Simulation summary

With r²SCAN, we obtain for Na₂NpS₄Sc (P2/m) an average electron effective mass of 0.58 m₀.

Calculations on AgCs₂I₆Nd (P3̄m1) with r2SCAN+rVV10 shifted to the HSE06 gap yield a long-wavelength limit of the optical refractive index n∞ of 2.03, an ε∞ of 4.10, a real part of the complex refractive index at 589 nm of 2.11, a zero-frequency electronic birefringence Δn(0) of 0.008, an optical anisotropy Δn (589 nm) of 0.021 and an Abbe number of 15.

With r2SCAN+U, we obtain for Cs₄O₁₀Pu₃ (P1̄) an average Bader volume of Cs of 31.4 Å³, an average Bader volume of Pu of 15.0 Å³ and an average Bader volume of O of 14.6 Å³.

Calculations on Ir₂RhTi₄ (R3̄m) with r²SCAN yield an average net Bader charge per Ti atom of 1.47 e, an average net Bader charge per Rh atom of -1.11 e and an average net Bader charge per Ir atom of -2.38 e.

Calculations on E-type Eu₂O₇Si₂ (Pnma) with HSE06 yield a calculated energy band gap of 3.37 eV.

Calculations on Ca₂O₆SbY (Pc) with r2SCAN shifted to the HSE06 gap yield a long-wavelength limit of the optical refractive index n∞ of 1.87, an ε∞ of 3.50, a real part of the complex refractive index at 589 nm of 1.90, a zero-frequency electronic birefringence Δn(0) of 0.032, an optical anisotropy Δn (589 nm) of 0.033 and an Abbe number of 48.

With r²SCAN, we obtain for Ga₃Pt₁₂Zn (P4/mmm) a per-atom electron population of the occupied Ga(4p) states of 2.1 and an EF-referenced center of mass of the occupied Ga 4p partial DOS of -4.97 eV.

With r²SCAN, we obtain for Mn₂NiO₆ (P3̄1m) a magnetic ordering (Curie) temperature of 657 K, a mean-field critical temperature of 770 K, a Weiss temperature of -271 K and an energy span of the magnon dispersion of 193 meV.